DFT results

MnTe2 in Pa-3, (001) surface, 10.1 Å film
functional: PET-OMat-S (machine-learned potential)
surface energy: 0.48 J/m²

LaLuCO in R3m, (11-20) surface, 3.6 Å film
functional: revPBE+D3(BJ)
remark: doubtful: it includes the strain energy of another functional's geometry
surface energy: 1.47 J/m²